First-principles data

Crystal	Symmetry	Case	Method	Surface energy [J/m²]
YbSn3	Pm-3m	(110) surface, ending in half a plane of Sn over YbSn	r2SCAN meta-GGA	0.64
double perovskite LiLa2SbO6(010) slab	-	outermost layer O, subsurface O	r2SCAN meta-GGA	1.19
ordered Ge0.0625Si0.9375(131) slab	P-1	outermost layer GeSi15, subsurface GeSi15	r2SCAN meta-GGA	1.65
Ba2NiF6(101) slab	I4/mmm	outermost layer a half-occupied layer of F, subsurface Ba	r2SCAN+U	0.64
V5Sb4	I4/m	(310) surface, ending in Sb over V, Sb and V	r2SCAN meta-GGA	0.73
La3Ag4Si4	Immm	(114) surface, ending in Si over Si and LaAg	r2SCAN meta-GGA	1.07
NdNbO4 (neodymium niobate)	C2/c	(010) surface plane, outermost layer 2 O, subsurface Nd	r2SCAN meta-GGA	0.81
Rh2CrSn(112) slab	I4/mmm	outermost layer Rh2CrSn, subsurface Rh2CrSn	r2SCAN meta-GGA	1.60
Ni6ZnAl8(10-10) slab	R-3	outermost layer Ni6ZnAl8, subsurface Ni6ZnAl8	r2SCAN meta-GGA	1.83
SrZn2Ge2(001) slab	I4/mmm	outermost layer a half-occupied layer of Sr, subsurface Ge	r2SCAN meta-GGA	0.84
Sr3AlHO4	I4/mcm	(101) surface, ending in half a plane of HO2 over Sr, O, SrAl, O, Sr, HO2 and Sr	r2SCAN meta-GGA	0.90
Y(SeO3)F(100) slab	P2_1/m	outermost layer F, subsurface Se	r2SCAN meta-GGA	0.55
Sn3Te4	R-3m	(10-11) surface, ending in Te over Sn and Te	r2SCAN+rVV10	0.45
norsethite barium magnesium carbonate(0001) slab	R-3m	outermost layer a half-occupied layer of Ba, subsurface CO3	r2SCAN meta-GGA	0.74
Ta2NbC3(001) slab	Immm	outermost layer a half-occupied layer of NbC, subsurface TaC	r2SCAN meta-GGA	2.44
cubic SrVO3(110) slab	Pm-3m	outermost layer a half-occupied layer of O, subsurface SrVO	r2SCAN meta-GGA	1.31
Pd13Ge2(1-21) slab	P-1	outermost layer Pd13Ge2, subsurface Pd13Ge2	r2SCAN meta-GGA	1.42
B-tantalum pentoxide(001) slab	-	outermost layer O, subsurface O	r2SCAN meta-GGA	1.23
YSi	P21/m	(0110) surface, ending in Si over Y	r2SCAN meta-GGA	1.16
post-perovskite calcium iridate(011) slab	-	outermost layer 2 O, subsurface O	r2SCAN meta-GGA	1.31
RbScO2(10-14) slab	R-3m	outermost layer O, subsurface RbSc	r2SCAN meta-GGA	0.46
Ag3SbS4(001) slab	I-42m	outermost layer a half-occupied layer of Ag, subsurface 2 S	r2SCAN meta-GGA	0.25
ε-Ag3Sn	Pmmn	(100) surface, ending in Ag3Sn over Ag3Sn	r2SCAN meta-GGA	0.71
LaZn4	Cmcm	(101) surface, ending in Zn over LaZn2	r2SCAN meta-GGA	1.19